Simulation summary

vdW-DF2 gives substitutional Hf on the Ti site (Hf_Ti) (site 1 of 2) in C₄TaTi₃ (space group Cmmm, orthorhombic) (substitution level 1/12) (remark: doubtful: it includes the strain energy of another functional's geometry) a substitution energy E_sub of 0.10 eV.
HSE predicts that substitutional Ag on the Ni site (Ag_Ni) (12-fold site) in B₂Ca₃Ni₇ (space group C2/m, monoclinic) (substitution level 1/21) has a substitution energy E_sub of 1.11 eV.
HSE gives substitutional Y on the In site (Y_In) in orthorhombic lanthanum indate (substitution level 1/8) a substitution energy E_sub of -4.96 eV.
GGA-PBEsol gives Ta substituting for Fe in L10 NiFe (space group P4/mmm) (1 in 16) a substitution energy E_sub of -0.52 eV.
r2SCAN+rVV10 gives substitutional C on the Ga site (C_Ga) in hexagonal GaO₃Y (space group P6₃cm, hexagonal) (substitution level 1/6) a substitution energy E_sub of 5.88 eV.
r2SCAN+D3(BJ)-ATM predicts that substitutional Sc on the Y site (Sc_Y) in y-yttrium pyrosilicate (substitution level 1/8) has a substitution energy E_sub of 0.88 eV.
HSE predicts that substitutional Cr on the Ag site (Cr_Ag) in 2H-silver aluminum oxide (substitution level 1/8) (remark: doubtful: it includes the strain energy of another functional's geometry) has a substitution energy E_sub of -1.07 eV.
GGA-PBEsol predicts that substitutional B on the Si site (B_Si) (next to 3 Ge and 1 Sn) in ordered Si₀.₅Ge₀.₂₅Sn₀.₂₅ (space group R-3m, rhombohedral) (substitution level 1/16) has a substitution energy E_sub of 1.12 eV.
HSE predicts that Al substituting for Ga in Sc4Rh2Ga (space group R-3m) (1 in 4) has a substitution energy E_sub of 0.33 eV.
r²SCAN predicts that In substituting for Ge in Pt3Ge2Si2 (space group P-1) (1 in 10) has a substitution energy E_sub of 0.23 eV.
PET-OMat-S (machine-learned potential) predicts that substitutional Ti on the Zr site (Ti_Zr) (8-fold site) in AlCuNiZr (space group P-6m2, hexagonal) (substitution level 1/8) has a substitution energy E_sub of 0.40 eV.
GGA-PBEsol gives substitutional Pt on the Nb site (Pt_Nb) in A15 triniobium tin (substitution level 1/24) a substitution energy E_sub of -1.15 eV.